DFT results

Calculations on TlKF2 (space group R-3m, no. 166) with GGA-PBEsol yield a Debye temperature from elastic wave velocities of 193.0 K.

Calculations on Sr2MgTe3 (space group P-3m1, no. 164) with GGA-PBEsol yield a Debye temperature from elastic wave velocities of 216.3 K.

Calculations on HfMoPt4 (space group Pmmm, no. 47) with GGA-PBEsol yield a Debye temperature from elastic wave velocities of 328.3 K.

With GGA-PBEsol, we obtain for TaTiRu3 (space group Cmcm, no. 63) a Debye temperature from elastic wave velocities of 399.4 K.

With BEEF-vdW, we obtain for Pb2CdSe2Te (space group P3m1, no. 156) a Debye temperature from elastic wave velocities of 157.4 K.

Calculations on Al4ZrSiO10 (space group Amm2) with MACE-MPA-0+D3(BJ) (machine-learned potential) yield a Debye temperature from elastic wave velocities of 691.9 K.

Calculations on HfTi2Au (space group P4/mmm) with HSE06 yield a Debye temperature from elastic wave velocities of 318.7 K.

With GGA-PBEsol, we obtain for SrPbTi2SnO8 (space group Cm, no. 8) a Debye temperature from elastic wave velocities of 321.1 K.

Calculations on Ni2AgZn (space group P4/mmm, no. 123) with HSE03 yield a Debye temperature from elastic wave velocities of 334.6 K.

With GGA-PBEsol, we obtain for CdInPSe (space group R3m, no. 160) a Debye temperature from elastic wave velocities of 235.0 K.

Calculations on In3BAsSb3 (space group Pm, no. 6) with GGA-PBEsol yield a Debye temperature from elastic wave velocities of 202.7 K.

Calculations on CdLaYAl (space group F-43m, no. 216) with GGA-PBEsol yield a Debye temperature from elastic wave velocities of 254.7 K.

With GGA-PBEsol, we obtain for NbTi3N4 (space group Pmmm) a Debye temperature from elastic wave velocities of 871.1 K.

With r²SCAN, we obtain for SrCa2As2 (space group P-3m1, no. 164) a Debye temperature from elastic wave velocities of 274.3 K.

Calculations on Zr2PdSi2 (space group Immm, no. 71) with HSE06 yield a Debye temperature from elastic wave velocities of 498.6 K.

With GGA-PBEsol, we obtain for Sc2HfRu3Si3 (space group Amm2, no. 38) a Debye temperature from elastic wave velocities of 481.3 K.

Calculations on GaAlB2As4 (space group Cm) with PET-MAD-S 1.6 (machine-learned potential) yield a Debye temperature from elastic wave velocities of 475.0 K.

Calculations on MoAuSe4 (space group P2/m, no. 10) with SevenNet-0 (machine-learned potential) yield a Debye temperature from elastic wave velocities of 164.3 K.

With GGA-PBEsol, we obtain for KAcPb2Se4 (space group I4/mmm, no. 139) a Debye temperature from elastic wave velocities of 198.6 K.

With GGA-PBEsol, we obtain for La2AgF8 (space group C2/m, no. 12) a Debye temperature from elastic wave velocities of 256.1 K.

Calculations on HgCu2SiS2Se2 (space group Fmm2, no. 42) with r²SCAN yield a Debye temperature from elastic wave velocities of 263.1 K.

With GGA-PBEsol, we obtain for Sr4TeSI2 (space group P2/m, no. 10) a Debye temperature from elastic wave velocities of 200.9 K.

Calculations on TaHfMo2P4 (space group Amm2, no. 38) with GGA-PBEsol yield a Debye temperature from elastic wave velocities of 492.8 K.

With N12, we obtain for Na2BaSrSb2 (space group P-4m2, no. 115) a Debye temperature from elastic wave velocities of 168.0 K.

Calculations on chalcopyrite ZnSiN2 with LDA yield a Debye temperature from elastic wave velocities of 771.7 K.

With GGA-PBEsol, we obtain for Ti2RuZn (space group P4/mmm, no. 123) a Debye temperature from elastic wave velocities of 446.2 K.

Calculations on ScGa4AlN6 (space group P3m1, no. 156) with GGA-PBEsol yield a Debye temperature from elastic wave velocities of 595.5 K.

Calculations on HfPt2Cu (space group I4/mmm, no. 139) with GGA-PBEsol yield a Debye temperature from elastic wave velocities of 302.6 K.

Calculations on Mo4IrPt3 (space group Amm2, no. 38) with GGA-PBEsol yield a Debye temperature from elastic wave velocities of 445.3 K.

Calculations on Al3N2P (space group P3m1) with GGA-PBEsol yield a Debye temperature from elastic wave velocities of 669.2 K.

Calculations on Y2O2ClBr (space group P4mm, no. 99) with GGA-PBEsol yield a Debye temperature from elastic wave velocities of 284.0 K.

Calculations on Rb2ZnO2 (space group I4/mmm, no. 139) with GGA-PBEsol yield a Debye temperature from elastic wave velocities of 208.2 K.